Calculations on Mg3Sb2 (I-42d) (temperature: 300, bands: hse06, carriers: electrons, doping: 19) with phonons at Γ and the response to a field (r²SCAN+rVV10) yield a total (electronic + ionic) dielectric constant passed to AMSET of 12.7 and an effective polar optical phonon energy of 32 meV.

Calculations on Cs2GaO2 (No. 72) with r2SCAN yield a ΔE_f of -1.48 eV per atom.

Calculations on orthorhombic LaFeO3 (Pnma) with r²SCAN+U, at 0 K, by one route yield a spontaneous polarization of 0 μC/cm2.

With r²SCAN+rVV10, we obtain for HgGaAlSiAs4 (P-421m) a r2SCAN Boltzmann-transport lattice thermal conductivity κ_l along the best-conducting direction at 300 K of 6.84 W/mK and a phonon thermal conductivity at 50 nm grain size normalized to the bulk value (r2SCAN with dispersion, 300 K) of 40 %.

With r²SCAN+rVV10, we obtain for In3Se (No. 166) a G-modulus of 20 GPa and an E-modulus of 51 GPa.

With r2SCAN, we obtain for Nb8InSb (No. 166) a V/N of 18.7 A^3/atom.

With PBEsol, with HSE06's band energies, we obtain for HgBeTe2 (No. 122) (carriers: electrons) a best-axis electron mobility from a full-matrix-element calculation of 310 cm²/(V s), an electron mobility perpendicular to the c axis in a tetragonal, trigonal or hexagonal crystal of 310 cm²/(V s), an electron weighted mobility μ_w (mobility × DOS mass^(3/2)) of 43 cm²/(V s), an electron transport relaxation time τ_e of 40 fs, an absolute value of the Seebeck coefficient S at n = 10¹⁸ cm⁻³ (n-type, same model) of 350 μV/K and an electron density-of-states effective mass (HSE06) of 0.30 m0.

With r²SCAN+rVV10, we obtain for (CF4)(NOF3) (No. 160) a magnetic moment per atom of 0.00 μ_B/atom.

Calculations on Li2HfWN4 (Pc) with r2SCAN yield a low-frequency dielectric constant of 14.9.

With r2SCAN, we obtain for a (10-10) slab of ZrNb8 (No. 148) an E_vac − E_F of 4.50 eV.

Calculations on a (310) slab of Mn3Ni2Zn (No. 12) with r2SCAN yield a specific surface energy of 1.64 J/m².

With HSE06, we obtain for AuGaO2 (R-3m) a calculated minimum direct band gap of 2.98 eV and a calculated fundamental gap including spin–orbit effects of 0.95 eV.

With r²SCAN+rVV10, we obtain for CsBa2GaTe4 (No. 62) a magnetic moment per atom of 0.00 μ_B/atom.

With r2SCAN, we obtain for TbScGeSiH2 (No. 38) a ΔE_f of -0.71 eV per atom.

Calculations on SrPbSe2 (No. 141) with r²SCAN+rVV10 yield a calculated band-gap energy of 1.81 eV.

With r2SCAN, we obtain for a (011) slab of YReCo (No. 74) an E_vac − E_F of 2.88 eV.

Calculations on KMnHTe (No. 156) with r²SCAN+rVV10 yield a compression modulus of 24 GPa.

With an optimally tuned hybrid, we obtain for Sc3AlO6 (No. 148) a calculated band-gap energy of 7.25 eV.

Calculations on MgGe2B12 (No. 12) with r²SCAN+rVV10 yield a V/N of 9.6 A^3/atom.

With r2SCAN, we obtain for Sc5As2Te4 (No. 10) a magnetic moment per atom of 0.00 μ_B/atom.

With r2SCAN, we obtain for a (20-21) slab of SnSe (No. 186) (remark: perhaps lowered by a distortion) a specific surface energy of 0.15 J/m².

With r2SCAN, we obtain for TiTaW2C4 (R-3m) a V/N of 10.5 A^3/atom.

Experimentally, CaAl2O4 (P21/c) has a density of 2.98 g/cm³ (printed as relative density). Calculations on CaAl2O4 (No. 146) with r2SCAN yield a ρ of 1.97 g/cm^3, a formation energy ΔE_cp relative to the most competing phases of 150 meV per atom and an atomization energy per atom of 6.12 eV per atom.

Calculations on DyGa2 (P6/mmm) with r2SCAN yield a ΔE_f of -0.77 eV per atom.

Calculations on Ba4Ca2Si3O9(CN2)3 (No. 15) with PBE0 yield a calculated minimum direct band gap of 5.57 eV, a calculated fundamental gap including spin–orbit effects of 5.45 eV, a ρ of 3.59 g/cm^3 and a formation energy ΔE_cp relative to the most competing phases of 24 meV per atom.

With r²SCAN+U, we obtain for Ag2TiO3 (P-1) a magnetic moment per atom of 0.00 μ_B/atom.

Calculations on Na3C6S (Pmmn) with r2SCAN yield a ρ of 2.29 g/cm^3, a formation energy ΔE_cp relative to the most competing phases of 27 meV per atom, an atomization energy per atom of 5.54 eV per atom and a DOS(E_F) of 0.15 per eV per atom.

With HSE06, we obtain for Pb7Sb2F20 (No. 12) a calculated minimum direct band gap of 5.87 eV and a calculated fundamental gap including spin–orbit effects of 5.40 eV.

Calculations on Sc2Ti2O7 (C2/m) with HSE06 yield a calculated minimum direct band gap of 5.67 eV, a ρ of 3.45 g/cm^3 and a formation energy ΔE_cp relative to the most competing phases of 0 meV per atom.

Calculations on TbSb (Fm-3m) with r²SCAN+rVV10 yield a G-modulus of 42 GPa and an E-modulus of 104 GPa.

Calculations on AuGeP (No. 160) with r2SCAN yield a calculated band-gap energy of 0.97 eV.

With r²SCAN+rVV10, we obtain for InS (No. 62) a pressure coefficient of the mean refractive index of 39.59 10⁻³ per GPa, a highest photoelastic stress coefficient of 24.81 per TPa, a highest AO figure of merit for longitudinal acoustic waves of 94.20 10⁻¹⁵ s³/kg and a maximum Brillouin figure of merit n⁷p²/(ρv) of 1907.9 10⁻⁹ m² s/kg.